According to r²SCAN, Y6Ni2Ru in Immm has a closest Ni–Ni contact distance of 2.21 Å, a closest Y–Ni contact distance of 2.70 Å and a closest Y–Ru contact distance of 2.80 Å.
At the r2SCAN+rVV10 level, triclinic (C10H6)(C8H4N2) in P-1 shows a closest C–H contact distance of 1.07 Å, a closest C–N contact distance of 1.16 Å and a closest C–C contact distance of 1.21 Å.
According to r²SCAN, monoclinic TiNb in P2_1/m has a closest Ti–Ti contact distance of 2.69 Å and a closest Ti–Nb contact distance of 2.74 Å.
At the r2SCAN+rVV10 level, monoclinic Cs2AgCu2Br6 in C2/m shows a closest Cu–Br contact distance of 2.32 Å, a closest Ag–Br contact distance of 2.69 Å and a closest Cs–Br contact distance of 3.71 Å.
At the r²SCAN level, tetragonal MnFeNi14 in P4/mmm shows a closest Ni–Ni contact distance of 2.45 Å, a closest Fe–Ni contact distance of 2.48 Å and a closest Mn–Ni contact distance of 2.48 Å.
According to r2SCAN+rVV10, La8As3Se4 in C2/m has a closest La–As contact distance of 3.01 Å and a closest La–Se contact distance of 3.02 Å.
At the r2SCAN+rVV10 level, tetragonal CoMnS2 in P-4m2 shows a closest Co–S contact distance of 2.33 Å and a closest Mn–S contact distance of 2.33 Å.
At the r2SCAN+U level, orthorhombic BaSm2CoO5 in Immm shows a closest Co–O contact distance of 1.90 Å, a closest Sm–O contact distance of 2.32 Å and a closest Ba–O contact distance of 2.94 Å.
According to r²SCAN, tetragonal CaLaMg2 in P4/mmm has a closest Ca–Mg contact distance of 3.45 Å and a closest La–Mg contact distance of 3.46 Å.
According to r²SCAN, triclinic CrW2TeO12 in P1 has a closest Cr–O contact distance of 1.62 Å, a closest W–O contact distance of 1.73 Å and a closest Te–O contact distance of 1.90 Å.
According to r²SCAN, LiHoP4O12 in C2/c has a closest P–O contact distance of 1.49 Å, a closest Li–O contact distance of 1.96 Å and a closest Ho–O contact distance of 2.27 Å.
According to r²SCAN, hexagonal Hf6MnP2 in P-62m has a closest Hf–Mn contact distance of 2.57 Å and a closest Hf–P contact distance of 2.75 Å.
At the r2SCAN+rVV10 level, tetragonal Rb2LiAsI6 in I4 shows a closest Li–I contact distance of 2.74 Å, a closest As–I contact distance of 2.76 Å and a closest Rb–I contact distance of 3.73 Å.
According to r²SCAN, orthorhombic LaRuIn4 in Cmcm has a closest Ru–In contact distance of 2.66 Å, a closest In–In contact distance of 2.94 Å and a closest La–In contact distance of 3.35 Å.
According to r²SCAN, orthorhombic Lu6Co2Ga in Immm has a closest Co–Co contact distance of 2.20 Å, a closest Lu–Co contact distance of 2.65 Å and a closest Lu–Ga contact distance of 2.93 Å.
According to r2SCAN+U, trigonal La3CuCo2O9 in P-3c1 has a closest Co–O contact distance of 1.94 Å, a closest Cu–O contact distance of 1.98 Å and a closest La–O contact distance of 2.43 Å.
According to r²SCAN, orthorhombic Ti5Ru6Al in Immm has a closest Ti–Ru contact distance of 2.60 Å and a closest Ru–Al contact distance of 2.65 Å.
At the r²SCAN level, triclinic potassium tetrasilicate in P-1 shows a closest Si–O contact distance of 1.56 Å and a closest K–O contact distance of 2.67 Å.
At the r²SCAN level, orthorhombic La3Ga2Si3 in Cmcm shows a closest Si–Si contact distance of 2.32 Å, a closest Ga–Si contact distance of 2.47 Å, a closest La–Si contact distance of 3.05 Å and a closest La–Ga contact distance of 3.14 Å.
According to r²SCAN, trigonal AgAl2 in P3m1 has a closest Ag–Al contact distance of 2.76 Å and a closest Al–Al contact distance of 2.81 Å.
According to r²SCAN, monoclinic Li2UTa3N6 in C2/m has a closest Ta–N contact distance of 2.09 Å, a closest Li–N contact distance of 2.26 Å and a closest U–N contact distance of 2.27 Å.
At the r2SCAN+rVV10 level, rhombohedral Na2TlBiBr6 in R3 shows a closest Bi–Br contact distance of 2.85 Å, a closest Na–Br contact distance of 2.90 Å and a closest Tl–Br contact distance of 3.21 Å.
According to r2SCAN+rVV10, trigonal MgTi3S6 in P-3m1 has a closest Ti–S contact distance of 2.38 Å and a closest Mg–S contact distance of 2.54 Å.
According to r²SCAN, monoclinic K2CuPt2O6 in C2/m has a closest Cu–O contact distance of 1.98 Å, a closest Pt–O contact distance of 2.03 Å and a closest K–O contact distance of 2.65 Å.